DFT (r2SCAN) run on PdPtSn8 (C222) finished: mean distance from Pd to its 8 nearest neighbours = 2.808 Å